When Cd on Mg's site in MgZn3Se4 (P-43m) (an ordered alloy, with the pure elements as reservoirs) is calculated with r²SCAN with HSE06 band edges (remark: not checked against measurements), the formation energy with Fermi level in mid gap is 1.41 eV and the most stable charge with Fermi level in mid gap is 0.00 e. We ran DFT (r2SCAN) on the 12 O atoms (those within 4 Å of the defect) at an O vacancy (charge 0; the missing O was bonded to 1 Ga and 2 Zn; nearest metals Ga at 1.5 Å, Zn at 1.7 Å, Zn at 2.2 Å, Zn at 3.1 Å and Zn at 3.2 Å) in amorphous In-Ga-Zn oxide (In:Ga:Zn = 1:1:4) (remark: not checked against measurements; a learned potential made the glass) and found that its mean initial-state O 1s binding-energy shift (relative to the same atoms without the defect) is 0.00 eV. When the reaction H(surface) + 1/2 I2(g) → I(surface) + 1/2 H2(g) on 4H-SiC(000-1) (top C atoms each bonded to one H) after replacing 1.0 H/nm² with I (0.98 nm² surface cell) is calculated with rev-vdW-DF2//r²SCAN+rVV10 (remark: r2SCAN+rVV10 missed its lab check on metals; on the hexagonally stacked one of this polytype's two terraces), the mean reaction energy (from zero up to this coverage) is 0.18 eV. We ran RPBE at r²SCAN's lattice on a Zr–N defect pair (Zr<sub>Sc</sub>–N<sub>O</sub>) in cubic Sc<sub>2</sub>O<sub>3</sub> (C1 geometry, q = 0) and found that its bond length N-Zr (at the defect) is 2.025 Å. We ran binary-encounter-Bethe (BEB) theory on G0W0 levels//ωB97X-D3(BJ) on gaseous Ni(allyl)2 (name: bis(allyl)nickel) (remark: not checked against measurements) and found that its peak total electron-impact ionization cross section is 21.3 Å² and its electron energy at the peak of the ionization cross section is 77 eV. When Li on Al's site in wurtzite AlN (P63mc) (charge -1, spin 1/2, about C3v symmetry, nucleus: N with 3 Al at 1.89 Å and 1 Li at 2.37 Å, with the most spin) is calculated with hybrid DFT (HSE06), the principal ¹⁴N hyperfine value (smallest in size) is -12.2 MHz, the principal ¹⁴N hyperfine value (middle in size) is -12.2 MHz, the principal ¹⁴N hyperfine value (largest in size) is 92.0 MHz and the core-polarization part of the isotropic ¹⁴N hyperfine coupling is -34.3 MHz. When an individual Ta adatom at the Os(0001) B-step with triangular microfacets is calculated with transition-state theory on RPBE with r²SCAN+rVV10's prefactor (remark: the same calculation in r2SCAN+rVV10 missed its lab check on barriers), the rate per path of descending the step by a hop (25 °C) is 3.7e-06 s⁻¹, the rate per path of descending the step by a hop (100 °C) is 0.014 s⁻¹, the rate per path of descending the step by a hop (250 °C) is 170 s⁻¹ and the rate per path of descending the step by a hop (400 °C) is 31000 s⁻¹. We ran r²SCAN-D4//ωB97X-D3(BJ) on the gas-phase dissociative electron attachment e⁻ + Ru(CO)(tBu-dad) → Ru(tBu-dad)⁻ + CO (tBu-dad: 1,4-di-tert-butyl-1,4-diazabutadiene) (remark: not checked against measurements; a ground state's spin is unsure) and found that its thermochemical threshold energy at 0 K is 2.15 eV. We ran r²SCAN+rVV10 on the reaction N-Zr(C5H5)(NMe2)2* + NH3 + NH3 → N-Zr(C5H5)(NH2)(NMe2)* + HNMe2 + NH3 (co-reactant's ligand exchange; following N-H* + ZrCp(NMe2)3 → N-Zr(C5H5)(NMe2)2* + HNMe2; the grafted Zr is bonded to one NH of the surface) on β-Si<sub>3</sub>N<sub>4</sub>(0001) with NH<sub>2</sub> at 6.0 × 10¹⁴ cm⁻² and NH at 6.0 × 10¹⁴ cm⁻² (1.50 nm² supercell) and found that its calculated gap of the thin slab with its surface states (before the step) is 3.57 eV and its calculated gap of the thin slab with its surface states (at the transition state) is 3.04 eV. When Ag on Al's site in alpha-Al2O3 (R-3c) (charge 0, spin 1, about C3 symmetry, nucleus: O with 3 Al at 1.82 to 1.95 Å and 1 Ag at 2.04 Å, 2.04 Å from the atom with the most spin, mean of 3 alike) is calculated with hybrid DFT (HSE06), the isotropic ¹⁷O hyperfine coupling a is -29.8 MHz, the axial ¹⁷O hyperfine coupling b (A∥ = a + 2b) is -16.1 MHz, the quadrupole coupling eQVzz/h of ¹⁷O is -3.39 MHz, the field-gradient asymmetry η is 0.86, the net spin on the atom (in its Voronoi cell) is 0.176 electrons and the net s spin on the atom (in its PAW sphere) is 0.008 electrons. We ran LAK on r²SCAN geometries on an O atom (bonded to 1 Ga and 2 Zn; 2.95 Å from the defect) at interstitial H (charge -1; as H on metal; nearest metals Ga at 1.7 Å, Zn at 1.7 Å, Ga at 2.6 Å, Zn at 2.9 Å and Zn at 3.3 Å) in amorphous gallium zinc oxide with an atomic Ga:Zn ratio of 1:2 (remark: such values missed their lab check; a learned potential made the glass; usually not the lowest form at this charge) and found that its quadrupole coupling C_Q of ¹⁷O is 2.38 MHz. We ran hybrid DFT (HSE06) on a C–Be defect pair (C<sub>O</sub>–Be<sub>Ga</sub>) in monoclinic Ga<sub>2</sub>O<sub>3</sub> (charge 0, spin 1/2, on the Ga site with 4 O at a mean 1.84 Å and the O site with 3 Ga at a mean 1.87 Å, about C1 symmetry, nucleus: Be with 3 O at 1.61 to 1.67 Å, part of the defect, 2.35 Å from the atom with the most spin) (remark: this charge is never the stable one) and found that its net p spin on the atom (in its PAW sphere) is 0.018 electrons.